DFT results

We ran derived from G0W0 from r2SCAN (with r2SCAN's spin-orbit coupling added) on SrCaSi in Pnma and found that its calculated mismatch between 0.95 eV and the gap by G0W0 with spin-orbit coupling is 0.05 eV.